DFT results

Q: What does TM give for GaRh3Sc2 [P-3m1, #164] (remark: doubtful: it includes the strain energy of another functional's geometry)?
A: The ΔEf is -1.0 eV per atom.

Task: estimate the PBEsol result for tetragonal LaO4V [I41/amd, #141].
Answer: Hill shear modulus 34.74 GPa, polycrystalline Young's modulus (Hill) 94.69 GPa, elastic constant C11 197.6 GPa, elastic constant C12 37.39 GPa, elastic constant C13 76.77 GPa and elastic constant C33 295.4 GPa